CsCuAs(010) slab [No. 12], d_slab = 4.1 Å | hybrid DFT (HSE06) (remark: doubtful: this k-mesh is coarse for a metal) | ionization potential: 3.14 eV
Ti2Co2Cu2GaAl [No. 115], neutral Ti vacancy (site 1 of 2), 32-atom cell, μi = μi(pure element) | hybrid DFT (HSE06) (remark: doubtful: it includes the strain energy of another functional's geometry) | formation energy E_f: 1.28 eV
Cs2MnCl6 [No. 225] | DFT (r2SCAN) | atomic volume: 30.2 A^3/atom
Mg3PdIn(001) slab [No. 12], d_slab = 8.7 Å | SCAN+rVV10 (remark: doubtful: it includes the strain energy of another functional's geometry) | surface energy γ: 0.90 J m-2
ZrP2O6F2 [No. 164], sheet, 1 ML | rev-vdW-DF2 | E_vac − E_CBM: 3.91 eV
Ca2RhZn3, (10-10) film, ≈9-Å-thick layer with the outermost Ca substituted by Ba, indices in the ordered crystal's lattice basis | DFT (PBEsol) | density of states within about 0.2 eV of the Fermi energy: 0.597 states/eV per atom
CuZn2P2O8 [No. 2], Ga-for-Zn substitution, substituted fraction x = 1/4 | DFT (PBEsol) | total spin magnetic moment of the cell: 1 μ_B | highest spin moment of any atom: 0.385 μ_B
B2 TiRu, In-for-Ti substitution, substituted fraction x = 1/16 | DFT (r2SCAN) | density of states within about 0.4 eV of the Fermi energy: 0.227 states/eV per atom
Pb2SSe(110) slab [No. 141], d_slab = 10.6 Å | DFT-LDA (remark: doubtful: it includes the strain energy of another functional's geometry) | surface energy γ: 0.59 J m-2
TaMoNiAl [F-43m], (110) surface, 8.7 Å film | DFT (PBEsol) | density of states within about 0.2 eV of the Fermi energy: 0.788 states/eV per atom
Zr4ZnGaC2 [No. 187] | SevenNet-l3i5 (machine-learned potential) | lowest zone-centre optic mode frequency (negative when imaginary): 64.73 cm⁻¹
Ir2CoAl4 [No. 166], neutral native Al interstitial, periodic cell with 28 atoms | DFT (r2SCAN) | largest host-atom relaxation distance: 0.188 Å
K2NaBi [P63/mmc], (10-10) surface, 4.9 Å film | MS0 | ionization potential: 1.83 eV
α-ruthenium tetraphosphide(010) slab [No. 14], d_slab = 4.7 Å | r²SCAN+rVV10 | E_vac − E_CBM: 5.07 eV
Cd2SnSeS3 [No. 1] | DFT (r2SCAN) | atomic volume: 26.6 A^3/atom
La2MnRh4Ge3 [No. 115], neutral C interstitial defect, periodic cell with 30 atoms | DFT (r2SCAN) (remark: not the ground state) | density of states within about 0.4 eV of the Fermi energy: 0.554 states/eV per atom | spin polarisation near the Fermi level: 0.30 % | total spin magnetic moment of the cell: 10.23 μ_B | highest spin moment of any atom: 3.929 μ_B
Pd12AuIn3 [P4/mmm], Zn substituting for In (site 2 of 2), 1 in 6 | r²SCAN+SOC | density of states within about 0.4 eV of the Fermi energy: 0.773 states/eV per atom
Sc6InN7 [No. 139], O-for-N substitution (site 2 of 4), x_O = 14.3% | DFT-LDA | calculated energy gap between occupied and unoccupied states: 0.000 eV
MgSc2Au4In, (11-20) film, ~12 Å thick ({110} of the parent cubic lattice), outermost In replaced by Sn | DFT (PBEsol) | average distance from each atom to its closest neighbor: 2.808 Å | vertical distance between the top and bottom atoms: 9.641 Å | distance from a substituted site to the nearest host atom in the film: 2.965 Å
Y3NbO7 [C2221], neutral Nb vacancy, 44-atom cell, from the pure elements | SOGGA11 (remark: doubtful: it includes the strain energy of another functional's geometry) | formation energy E_f: 15.53 eV
Mg4ScRh5 [No. 123], Al-for-Mg substitution (next to 5 Mg, 8 Rh and 1 Sc), substituted fraction x = 1/16 | DFT (r2SCAN) | substitutional energy: -1.52 eV
Ba4ZnAl [No. 123], neutral Ar interstitial defect, 24-atom cell, μi = μi(pure element) | r²SCAN+SOC (remark: doubtful: it includes the strain energy of another functional's geometry) | formation energy E_f: 1.39 eV
K3NaCu2P2 [No. 6], Cs-for-K substitution (site 2 of 3), substituted fraction x = 1/12 | AM05 | calculated widest band gap in the vicinity of the Fermi level: 0.899 eV | calculated energy gap between occupied and unoccupied states: 0.899 eV
BaSr2Pd2Cd2 [C2/c] | PET-OMat-S (machine-learned potential) | formation energy per atom: -0.45 eV per atom
Ta2Pt9Al [No. 123] | DFT (r2SCAN) | density of states within about 0.4 eV of the Fermi energy: 0.594 states/eV per atom
HfZrCo2Ni2In2 [P-4m2] | r²SCAN+rVV10 (remark: doubtful: it includes the strain energy of another functional's geometry) | mixing energy relative to HfCoNiIn and ZrCoNiIn in the F-43m structure: 0.197 meV/atom
Al2AsSb [No. 156], neutral Sb vacancy (site 1 of 2), 32-atom cell, μi = μi(pure element) | DFT (r2SCAN) | formation energy E_f: 3.66 eV
CuSiAsS(11-20) slab [No. 160], d_slab = 3.8 Å | DFT (r2SCAN) | E_vac − E_CBM: 4.03 eV
K2PtSb2(100) slab [No. 63], d_slab = 10.3 Å | mBEEF (remark: doubtful: it includes the strain energy of another functional's geometry) | surface energy γ: 0.28 J m-2
NaMgAsO4 [No. 82], Mo-for-As substitution, substituted fraction x = 1/5 | DFT (PBEsol) | total spin magnetic moment of the cell: 0.926 μ_B
BaEu2NiO5(100) slab [No. 71], d_slab = 3.8 Å | DFT (r2SCAN) (remark: doubtful: the cell isn't fully relaxed) | density of states within about 0.2 eV of the Fermi energy: 0.586 states/eV per atom | spin polarisation near the Fermi level: 100 % | highest spin moment of any atom: 6.224 μ_B
BeCd2O3 [Cmc21], (110) surface, 5.0 Å film | HSE12 (remark: doubtful: it includes the strain energy of another functional's geometry) | surface energy γ: 1.17 J m-2